Al(CH3)ClF* fragmentation step giving AlClF* + CH3* on a RuAl(110) slab with an Al/Ru mixed termination by optB88-vdW//rev-vdW-DF2 (remark: this method puts whole depositions too far uphill) => energy of reaction with all species adsorbed separately 0.08 eV
NH3(ads) → NH2(ads) + H(ads) on Rh(211) at a Cl precoverage of 5.6 nm⁻², 1.07 nm² cell by rev-vdW-DF2 (remark: not checked against measurements) => energy of reaction with all species adsorbed separately 0.63 eV
surface decomposition of AlI2* to AlI* + I* on the Al termination of NiAl(100) by RPBE//rev-vdW-DF2 (remark: this method puts whole depositions too far uphill; an adsorbate has partly split) => energy of reaction with all species adsorbed separately -0.90 eV
reaction AlCpCl* → AlCl* + (Cp)* on Al/Cu-terminated θ-CuAl2(101) by r2SCAN+rVV10//rev-vdW-DF2 (remark: this method puts whole depositions too far uphill) => energy of reaction with all species adsorbed separately -0.04 eV
the reaction Hf(cyclo[CCHCHCHCH])Cp(NH)* → HfCp(NH)* + cyclo[CCHCHCHCH]* on Hf/N-terminated HfN(100) by optB88-vdW//rev-vdW-DF2 (remark: this method puts whole depositions too far uphill) => energy of reaction with all species adsorbed separately 0.96 eV
CH2C–H bond-breaking step CH3C* → CH2C* + H* on Al-terminated D023-ZrAl3(110) by r2SCAN+rVV10//rev-vdW-DF2 (remark: not checked against measurements) => energy of reaction with all species adsorbed separately 0.09 eV
reaction ZrBr4* + Si* → ZrBr3* + SiBr* on Si-terminated ZrSi2(021) (axes c < a < b) by optB88-vdW//rev-vdW-DF2 (remark: this method puts whole depositions too far uphill) => energy of reaction with all species adsorbed separately -0.28 eV
amorphous SiO2 surface with 4.1 OH groups per square nanometer, reaction O-H* + O-SiMe(OMe)2* → (O)2SiMe(OMe)* + MeOH (later ligand exchange; following O-H* + SiMe(OMe)3 → O-SiMe(OMe)2* + MeOH; the grafted Si is bonded to one O of the surface), 1.45 nm² cell by r2SCAN+rVV10 (remark: not checked against measurements; one patch of a glass that a learned potential made) => E(separated products) − E(initial state) 0.68 eV, ΔE_rxn to the adsorbed products, prior to product desorption 0.32 eV, desorption energy E_des of the gaseous product 0.36 eV
the reaction cyclo[CH(SiCl2)CHCHCHCH]* → cyclo[CH(SiCl)CHCHCHCH]* + Cl* on Mo/Si-terminated tetragonal MoSi2(110) by rev-vdW-DF2 (remark: not checked against measurements) => energy of reaction with all species adsorbed separately -0.02 eV
the reaction HCOOH* → COOH* + H* on Mo(110) precovered with 1.7 C6H6 per nm², 1.75 nm² cell by optB88-vdW//rev-vdW-DF2 (remark: not checked against measurements) => energy of reaction with all species adsorbed separately -0.44 eV
surface reaction SiHOC(CH3)(CHC(CH3)(O))_ads → acac_ads + SiH_ads on Ru(10-11), acac: acetylacetonate by r2SCAN+rVV10//rev-vdW-DF2 (remark: not checked against measurements) => energy of reaction with all species adsorbed separately -0.98 eV
reaction Al(C2H5)3Cl* + TiCpCl2* → Ti(C2H5)CpCl2* + Al(C2H5)2Cl* on Al-terminated Al3Ti(110) by optB88-vdW//rev-vdW-DF2 (remark: this method puts whole depositions too far uphill; a bond is so stretched that an adsorbate may be little more than its pieces) => energy of reaction with all species adsorbed separately 0.45 eV
the reaction CH3C(CH2)NH2* → CH2C(CH2)NH2* + H* on Al/Cu-terminated η2-CuAl(001) (axes b < c < a) by r2SCAN+rVV10//rev-vdW-DF2 (remark: not checked against measurements) => energy of reaction with all species adsorbed separately 0.27 eV
bare amorphous Al2O3, etch step (*Br)(*O)(*OH)2AlBr2 → the surface without it + AlBr3(g) (AlBr3 leaving; once the site has reacted with 3 HBr), at the Al that starts bonded to O at 1.86, O at 1.92, O at 1.96, Br at 2.42, Br at 2.60 and Br at 2.65 Å, whose 1.92 Å bond breaks, whose 1.86 Å bond breaks, whose 1.96 Å bond breaks, 1.11 nm² cell by r2SCAN+rVV10 (remark: not checked against measurements; one patch of a glass that a learned potential made) => rxn energy (to sep. products) 2.74 eV
Ge(110) with one F on each top Ge atom, etch step (*Ge)GeF3 + Cl2(g) → *GeCl + GeClF3(g) (Cl2 breaking the last Ge-Ge back bond; once the site has reacted with 2 F2), 1.36 nm² cell by ωB97M-V//r2SCAN+rVV10 (remark: not checked against measurements) => energy of reaction between the separated reactants and the separated products -2.67 eV
F-terminated Si(110) (one F per surface Si atom), etch step (*Si)(*SiF)SiF2 + F(g) → (*Si)SiF3 + *SiF• (F• breaking the Si-Si chain bond; once the site has reacted with 1 F2), 1.25 nm² cell by r2SCAN+rVV10 (remark: not checked against measurements) => reaction energy ΔEr (product relative to isolated reactants) -3.95 eV
the reaction SiH3CH3* → SiH2CH3* + H* on Si-terminated TaSi2(10-12) precovered with 3.9 N(CH3)2 per nm², 1.53 nm² cell by rev-vdW-DF2 (remark: not checked against measurements; an adsorbed state may be short-lived; the surface itself rearranges) => energy of reaction with all species adsorbed separately -0.88 eV
reaction Si2H6* → 2 SiH3* on Co/Si-terminated CoSi(100) precovered with 8.5 Cl per nm², 1.17 nm² cell by rev-vdW-DF2 (remark: not checked against measurements; the surface itself rearranges; it may split as it lands) => energy of reaction with all species adsorbed separately 0.27 eV
the reaction CH3OH* → CH3* + OH* on Ir(211) precovered with 1.6 (MeCp) per nm², 1.82 nm² cell by RPBE//rev-vdW-DF2 (remark: not checked against measurements) => energy of reaction with all species adsorbed separately -1.08 eV
adsorbate-free anatase TiO2(101), reaction AlMe2* → AlMe* + Me* (further dissociation; following AlMe3 → AlMe2* + Me*; the grafted Al is bonded to two O of the surface), 1.16 nm² cell by rev-vdW-DF2//r2SCAN+rVV10 (remark: not checked against measurements) => ΔE_rxn 0.64 eV, reaction energy to the product, at the best site found 0.29 eV
GaN(0001), with three Cl for every four top Ga atoms, ligand transfer Cl* + Zn(C2H5)2 → C2H5* + ZnCl(C2H5), which hands C2H5 to a top Ga atom (originally bonded to 3 N and 2 Cl), 1.05 nm² cell by r2SCAN+rVV10 (remark: not checked against measurements; other bonds change too; the polar slab has an unscreened field) => energy of reaction between the separated reactants and the separated products -0.38 eV, desorption energy (E_des) of the gas-phase product 0.38 eV
bare AlN(0001) with a (2×2) Al adatom reconstruction, reaction PH3(g) → PH2* + H* (dissociative adsorption; PH2 goes to the Al rest atom and H to the Al adatom) at an adatom and the nearest rest atom (bare Al and bare Al), 1.00 nm² cell by rev-vdW-DF2//r2SCAN+rVV10 (remark: not checked against measurements; one fragment hasn't reached its own site; other bonds change too) => ΔE_rxn (separated reactants → product) -2.01 eV
a-InGaZnO4, reaction Ga-O + HCl → Ga-Cl + H-O of one molecule with one Ga-O bond, at one 1.91 Å bond picked for a low transition state and for a low product, with the attacked Ga bonded to 5 O, and the leaving O to 3 Ga at angles of 125° and 131° to the bond by r2SCAN+rVV10 (remark: this method missed its lab check on reaction energies; a learned potential made the glass; other bonds change too; the search is unsure in glasses with a metal; the molecule falls apart with no barrier; includes a lasting rearrangement of the glass) => ΔrE relative to the infinitely separated molecule and glass, negative if exoergic -1.11 eV
elementary step SiH3CH3* → CH3* + SiH3* over the Si termination of Mo3Si(110) in the presence of preadsorbed iodine (5.9 atoms/nm²), 1.35 nm² cell by rev-vdW-DF2 (remark: not checked against measurements; an adsorbed state may be short-lived) => energy of reaction with all species adsorbed separately 1.27 eV
the reaction SiCl3OH* → SiCl2OH* + Cl* on Si-terminated Mo5Si3(110) by rev-vdW-DF2 (remark: not checked against measurements) => energy of reaction with all species adsorbed separately -1.65 eV
a-Nb2O5, reaction Nb-O + CH3OH → Nb-OCH3 + H-O of one molecule with one Nb-O bond, at one 1.8 Å bond picked for a low product, with the attacked Nb bonded to 5 O, and the leaving O to 2 Nb at an angle of 142° to the bond by r2SCAN+rVV10 (remark: this method missed its lab check on reaction energies; a learned potential made the glass; other bonds change too; the search is unsure in glasses with a metal; the attacked bond doesn't fully break) => ΔrE relative to the infinitely separated molecule and glass, negative if exoergic -0.85 eV
a-ZrSiO4, reaction Zr-O + NH3 → Zr-NH2 + H-O of one molecule with one Zr-O bond, at one 2.19 Å bond picked as typical, with the attacked Zr bonded to 7 O, and the leaving O to 1 Si and 2 Zr at angles of 102° and 105° to the bond by r2SCAN+rVV10 (remark: this method missed its lab check on reaction energies; a learned potential made the glass; other bonds change too; the search is unsure in glasses with a metal; includes a lasting rearrangement of the glass) => ΔrE relative to the infinitely separated molecule and glass, negative if exoergic 0.51 eV
surface decomposition of AlH(CH3)* to Al(CH3)* + H* on the Al termination of Ni2Al3(10-11) by rev-vdW-DF2 (remark: this method puts whole depositions too far uphill) => energy of reaction with all species adsorbed separately -0.14 eV
hydroxylated wurtzite ZnO(0001) with 5.6 bridging OH/nm², reaction OH* + N2H4 → NHNH2* + H2O (surface group's replacement), 1.08 nm² cell by HSE06-D3(BJ)//r2SCAN+rVV10 (remark: not checked against measurements; the polar slab has an unscreened field; the product isn't quite the equation's) => E(separated products) − E(separated reactants) -0.30 eV, reaction energy to the adsorbed product state, referenced to the separated reactants, before desorption -1.43 eV, E_des of the gaseous product 1.12 eV
the reaction SiI2N(C(CH3)(NCH3))(CH3)* → Me-amd* + SiI2* on Co/Si-terminated CoSi2(110), Me-amd: N,N'-dimethylacetamidinate by optB88-vdW//rev-vdW-DF2 (remark: not checked against measurements; an adsorbate has partly split) => energy of reaction with all species adsorbed separately -0.11 eV
reaction Pt(CH3)3(Cp)* + H* → Pt(CH3)3* + CpH* on Pt(111) by r2SCAN+rVV10//rev-vdW-DF2 (remark: this method puts whole depositions too far uphill) => energy of reaction with all species adsorbed separately -2.42 eV
Si0.5Ge0.5(100)-(2×1), with one H on each dimer atom, etch step H(g) → H (on its neighbour Si), with the surface's Ge-Si parted (the first reaction of H• near the Ge-Si back bond of (*Si)2GeH2; once the site has reacted with 1 H2), near the site: one Si atom starts bonded to Si at 2.36, Ge at 2.38, Ge at 2.39, Ge at 2.40 Å, 1.22 nm² cell by HSE06-D3(BJ)//r2SCAN+rVV10 with a ωB97M-V cluster correction (remark: not checked against measurements; one random arrangement of the alloy) => ΔE from the separated reactants to the product -1.00 eV